formula  symmetry  functional  remark  formation energy per atom [eV/atom]  measured
intermetallic TiNbCo3Al3  Pmm2  LDA  doubtful: it includes the strain energy of another functional's geometry  -0.23  -
intermetallic TiNb2Ir4Al  R-3m  optB88-vdW  doubtful: it includes the strain energy of another functional's geometry  -0.56  -
AuCuSb2O2Se2  P-4m2  MACE-MPA-0 (machine-learned potential)  -  -0.57  -
Mo2CrNbN4  P-3m1  r2SCAN  -  -0.66  -
Nb2Os3Sn2  R3m  BEEF-vdW  -  -0.07  -
niobium ruthenium nitride (NbRuN)  P4/nmm  PBEsol  -  -0.69  -
GaAl3AsSb3  P3m1  LDA  doubtful: it includes the strain energy of another functional's geometry  -0.16  -
corundum-type vanadium trioxide  R-3c  AM05  doubtful: it includes the strain energy of another functional's geometry  -2.30  formation enthalpy -296 kcal/mol (298 K)
intermetallic Ru3CoAl4  Cmmm  r2SCAN  -  -0.68  -
magnesium cadmium chloride (MgCd2Cl6)  C2/m  r2SCAN  doubtful: it includes the strain energy of another functional's geometry  -1.63  -
tantalum molybdenum nitride (Ta3MoN2)  P3m1  rMS-RPBEl  -  -0.49  -
niobium nickel arsenide (Nb2NiAs)  P2_1/m  PBEsol  -  -0.53  -